First-principles data

r2SCAN+rVV10 predicts that AlV2C MAX phase(10-10) surface in P63/mmc has a γ_surf of 2.58 J/m2.
VASP (PBEsol) predicts that GaSb, doped with 10^19 cm⁻³ Mg and 10^17.5 cm⁻³ O, grown at 550 °C with anion share 0.5 has a log10 of the p-type carrier density in 1/cm³ of 19.37, a log₁₀ of the charge carried by compensating defects in e per cm³ of 13.61 and a dopant chemical potential relative to saturation of 1.32 eV.
r2SCAN+rVV10 predicts that Zr2InCsO6 in Immm has a cell volume per atom of 17.4 Å³/atom.
DFT (r2SCAN) predicts that Ga3CuLu in I-4m2 has a magnetization M of 0.00 μ_B/atom.
RPBE predicts that ZnV4Ge2Si(110) surface in I4/mcm has a H adsorption energy (RPBE) of -0.92 eV, a N adsorption energy (RPBE) of -2.30 eV and a RPBE adsorption energy of H relative to that of N of 1.38 eV.
DFT (r2SCAN) gives ZnBa2AsN in P21/m a formation energy of -0.94 eV/atom.
hybrid DFT (HSE06) gives HgCu15La16O15S16F in I-4 a computed energy gap of 1.98 eV.
r2SCAN+rVV10 gives BeZnS2 in R3m a cell volume per atom of 16.8 Å³/atom.
Our DFT code (LDA, charged gate) gives H|Si2|H with 15×10¹² holes per cm² a Stark shift of the band gap of -5 meV, a V_G of -1.63 V and a capacitance equivalent thickness of 1.69 nm.
r2SCAN+rVV10 predicts that PdSr6Rb2 in P-3m1 has a computed energy gap of 0.00 eV.
PET-MAD, on structures that it relaxed and DFT didn't predicts that Ru2MoTiAs2(101) surface in P21/m (remark: on (101), nearest to Ru) has an activation energy for dissociative chemisorption of N2(g) (ML potential energies and geometries) of 0.85 eV, an activation energy for N2* dissociation (ML potential energies and geometries) of 1.90 eV and a transition-state energy for N2 dissociation (MLIP energies and geometries) of 0.85 eV.
DFT (r2SCAN) predicts that Cd3Lu2Gd in P4/mmm has a formation energy of -0.33 eV/atom.
DFT (r2SCAN) predicts that the (11-20) surface of LiBaPO4 in P63 has a γ_surf of 0.80 J/m2.
DFT (r2SCAN) gives Pr2Ir6B4H in Amm2 (no spin) a D_calc of 14.54 g/cm3 and a DOS(E_F) of 0.355 per eV per atom.
DFT-PBE predicts that Al3Ca2Ba2Si3 in Amm2 has a formation energy of -0.37 eV/atom.
r2SCAN+rVV10 predicts that TiSnF6 in P-1 has a D_calc of 4.20 g/cm3, an energy relative to the most stable decomposition products of -33 meV/atom and a crystal binding energy relative to isolated atoms of 4.95 eV/atom.